{"compound": "Ba2CoN2", "space_group": "C2/m", "system": "(010) surface, 5.6 Å slab", "method": "HISS", "largest spin moment on one atom [μB]": 2.001}
{"compound": "ISY", "system": "Cl_S in a sheet, 1 of 12 replaced", "method": "PBEsol", "remark": "doubtful", "work function [eV]": 4.00}
{"compound": "ErZn", "system": "(110) film, about 7 Å thick, with Y for the outermost Er", "method": "PBEsol", "magnetic moment [μB/atom]": 0.46}
{"compound": "NOSb", "space_group": "Cc", "method": "mBJ", "electron effective mass [m_e]": 0.73}